crystal & system & method & vacuum level shift relative to the unmodified surface, referenced to the electrostatic potential deep in the slab [eV] \\
\hline
hydroxylated monoclinic HfO2(-111), with 2.3 terminal OH and 2.3 bridging OH per nm², after replacing 3.1 OH per nm² by F & 1.31 nm² cell & rev-vdW-DF2//r2SCAN+rVV10 & 0.57 \\